Computed values

- indium zinc oxide (amorphous, 1 In per 5 Zn), Zn atom (neighbours O at 1.98, 1.99 and 2.01 Å; H at 1.66 Å; nearest metal Zn at 2.69 Å; 1.66 Å from the defect) at an O vacancy holding two H (charge +2; as one H on metal and a hydroxyl; the missing O was bonded to 4 Zn; nearest metals Zn at 1.9 Å, Zn at 2.0 Å, Zn at 2.2 Å, Zn at 2.4 Å and Zn at 2.7 Å): LAK ΔSCF on r²SCAN geometries (remark: not checked against measurements; a learned potential made the glass; without the cell's charged background, about 0.2 eV higher per unit of positive charge) XPS chemical shift ΔEb of the Zn 2p level relative to its mean in the defect-free film 0.36 eV
- amorphous In-Ga-Zn oxide (In:Ga:Zn = 3:1:1), Zn atom (with a share of the trapped electrons; neighbours O at 1.95 and 2.04 Å; H at 1.68 Å; nearest metal In at 2.57 Å; 1.68 Å from the defect) at an O vacancy holding one H (charge -1; as H on metal; the missing O was bonded to 2 In and 2 Zn; nearest metals Zn at 1.7 Å, Zn at 1.9 Å, In at 2.4 Å, Zn at 2.5 Å and Ga at 3.2 Å): r²SCAN ΔSCF (remark: not checked against measurements; a learned potential made the glass; it may ionize in a larger cell; metals trap two of the electrons, and in HSE06 such forms are almost never as stable as charge +1; includes a lasting rearrangement of the glass; without the cell's charged background, about 0.2 eV higher per unit of positive charge) XPS chemical shift ΔEb of the Zn 2p level relative to its mean in the defect-free film 0.18 eV
- indium zinc oxide (amorphous, 1 In per 2 Zn), Zn atom (with a share of the trapped electrons; neighbours O at 1.88 and 1.95 Å; nearest metal Zn at 2.44 Å; 2.88 Å from the defect) at an O vacancy holding one H (charge -1; as H on metal; the missing O was bonded to 4 Zn; nearest metals Zn at 1.8 Å, Zn at 1.8 Å, Zn at 2.0 Å, Zn at 2.1 Å and Zn at 2.9 Å): r²SCAN ΔSCF (remark: not checked against measurements; a learned potential made the glass; it may ionize in a larger cell; metals trap two of the electrons, and in HSE06 such forms are almost never as stable as charge +1; without the cell's charged background, about 0.2 eV higher per unit of positive charge) XPS chemical shift ΔEb of the Zn 2p level relative to its mean in the defect-free film 0.14 eV
- amorphous In-Ga-Zn-O (In:Ga:Zn = 3:2:1), Zn atom (neighbours O at 1.97, 2.01, 2.06, 2.10 and 2.16 Å; nearest metal Ga at 3.01 Å), pristine, quenched model 6: r²SCAN ΔSCF (remark: not checked against measurements; a learned potential made the glass) XPS chemical shift ΔEb of the Zn 2p level relative to its mean in the defect-free film -0.11 eV
- amorphous In-Ga-Zn-O (In:Ga:Zn = 5:1:6), Zn atom (neighbours O at 1.97, 2.00 and 2.15 Å; H at 1.60 Å; nearest metal Zn at 2.77 Å; 1.6 Å from the defect) at interstitial H (charge -1; as H on metal; nearest metals Zn at 1.6 Å, Zn at 1.7 Å, In at 3.1 Å, In at 3.4 Å and Zn at 3.4 Å): HSE06 ΔSCF on r²SCAN geometries (remark: not checked against measurements; a learned potential made the glass; usually not the lowest form at this charge; includes a lasting rearrangement of the glass; without the cell's charged background, about 0.2 eV higher per unit of positive charge) XPS chemical shift ΔEb of the Zn 2p level relative to its mean in the defect-free film 0.73 eV
- amorphous In-Ga-Zn oxide (In:Ga:Zn = 1:1:4), Zn atom (with a share of the trapped electrons; neighbours O at 1.95, 2.00 and 2.15 Å; nearest metal In at 2.72 Å; 1.75 Å from the defect) at an O vacancy (charge 0; the missing O was bonded to 2 In and 2 Zn; nearest metals In at 1.5 Å, Zn at 1.8 Å, Zn at 2.2 Å, Ga at 3.0 Å and In at 3.1 Å): HSE06 ΔSCF on r²SCAN geometries (remark: not checked against measurements; a learned potential made the glass) XPS chemical shift ΔEb of the Zn 2p level relative to its mean in the defect-free film 0.24 eV
- gallium zinc oxide (amorphous, 1 Ga per 5 Zn), Zn atom (neighbours O at 1.87, 1.90 and 2.17 Å; H at 1.62 Å; nearest metal Zn at 2.95 Å; 1.62 Å from the defect) at an O vacancy holding one H (charge +1; as H on metal; the missing O was bonded to 1 Ga and 2 Zn; nearest metals Zn at 1.7 Å, Zn at 1.8 Å, Ga at 2.9 Å, Zn at 3.0 Å and Zn at 3.5 Å): HSE06 ΔSCF on r²SCAN geometries (remark: not checked against measurements; a learned potential made the glass; without the cell's charged background, about 0.2 eV higher per unit of positive charge) XPS chemical shift ΔEb of the Zn 2p level relative to its mean in the defect-free film -0.10 eV